First-principles data

## iridium (Ir), iron at a substitutional site, 1 out of 27
DFT (PBE) results
average DOS within approximately ±0.4 eV of the Fermi level: 0.961 states/eV per atom
spin polarization P close to the Fermi level: 4.66 %
net magnetic moment of the simulation cell (spin only): 1.73 μB
largest atomic spin magnetic moment: 2.388 μB